DFT results

| crystal | space group | system | method | remark | E_vac − EF [eV] | experiment |
|---|---|---|---|---|---|---|
| Hf2 S6 Ti1 | - | V_Hf⁰ in a sheet, simulation box of 36 atoms | GGA-PBEsol | - | 6.52 | - |
| monoclinic Ga1 In1 N1 Sb1 | #8 | 2D sheet, 1L | r2SCAN+rVV10+SOC | doubtful | 4.63 | - |
| carbon | - | N_C in a sheet, 1 in every 32 substituted | LDA | doubtful | 3.55 | - |
| pyrite-type NiAs2 | Pa-3 | (001) surface, 8.7 Å film | GGA-PBE | - | 4.81 | - |
| PtNiSi2 | Pmn21 | (100) surface, 7.0 Å film | rVV10 | - | 5.01 | - |
| monoclinic Hf3 N5 Zr2 | #12 | (100) surface plane, 4.7 Å slab | GGA-PBE | - | 3.91 | - |
| ZrTi2N2O | I4mm | (110) surface, 10.9 Å film | BLYP | - | 2.20 | - |
| orthorhombic Nb1 P2 Ta1 | #44 | (100) surface plane, 6.7 Å slab | GGA-PBE | - | 4.67 | - |
| covellite copper(II) sulphide | #194 | (0001) surface plane, 22.0 Å slab | GGA-PBE | - | 3.74 | - |
| NbSnPtSe2S4 | - | sheet | LDA | doubtful | 4.96 | - |
| monoclinic Ag2 Cu3 Ni1 | #12 | (100) surface plane, 4.0 Å slab | r²SCAN | doubtful | 4.42 | - |
| trigonal Fe1 Mn1 Ni1 | #156 | (11-20) surface plane, 3.6 Å slab | LDA | doubtful | 4.41 | - |
| rhombohedral In1 N2 Sc1 | #166 | (10-10) surface plane, 5.6 Å slab | GGA-PBE | - | 4.30 | - |
| cubic Ag1 Mg1 | #221 | (110) surface plane, 4.6 Å slab | revPBE | - | 3.46 | - |
| tetragonal Hf1 Nb2 O6 | #136 | (001) surface plane, 13.4 Å slab | HSE06 | doubtful: the cells may differ in a second way, such as a distortion that only some of them made, so their differences needn't come from the stated change | 3.37 | - |
| tetragonal iron trigallide | #136 | (100) surface plane, 6.2 Å slab | GGA-PBEsol | doubtful | 4.32 | - |
| CV2 | - | (10-10) film, about 10 Å thick, with Ta for the outermost V | GGA-PBEsol | - | 3.83 | - |
| MoPt2-type VPt₂ | #71 | (001) surface plane, 12.6 Å slab | r²SCAN | - | 5.25 | - |
| tetragonal Ni1 Ru1 Ta4 | #97 | (100) surface plane, 9.4 Å slab | GGA-PBE | - | 4.01 | - |
| TaW2Si6 | Fmmm | (001) surface, 13.8 Å film | GGA-PBE | - | 4.38 | - |
| rhombohedral Bi2 Mn1 S2 Te2 | #160 | 2D sheet, 2-layer slab | LDA | doubtful | 3.81 | - |
| L12 Au3Ag | Pm-3m | (111) surface, 4.7 Å film | r²SCAN | doubtful | 5.21 | - |
| cubic Cl6 Rb2 Sb1 | #225 | (111) surface plane, 5.8 Å slab | optB88-vdW | - | 5.48 | - |
| orthorhombic Mo1 N2 Ti2 V1 | #44 | (100) surface plane, 6.0 Å slab | LDA | - | 3.78 | - |
| cubic elemental cadmium | #225 | (111) surface plane, 7.6 Å slab | GGA-PBEsol | - | 4.17 | Cd (P63/mmc): work function = 4 eV (photoelectric) |
| tetragonal Al2 Cu1 Mn1 | #123 | (110) surface plane, 4.0 Å slab | r²SCAN | - | 4.42 | - |
| tetragonal Cr2 Tl1 | #139 | (100) surface plane, 6.1 Å slab | GGA-PBEsol | doubtful | 4.38 | - |
| tetragonal As1 Ba1 Fe2 P1 | #107 | (100) surface plane, 7.7 Å slab | revPBE | doubtful | 3.66 | - |
| tetragonal Au4 In2 Rb1 | #140 | (101) surface plane, 9.1 Å slab | GGA-PBEsol | - | 3.40 | - |
| B2 CoFe | - | (110) surface plane, 12.1 Å slab | r²SCAN | - | 4.93 | - |
| rhombohedral elemental antimony | - | (0001) surface plane, 7.4 Å slab | PBE+D3(BJ) | - | 4.28 | Sb (rhombohedral, R-3m): work function = 4.6 eV |
| BP | - | (110) film, about 10 Å thick, with Sb for the outermost P | GGA-PBE | - | 3.81 | - |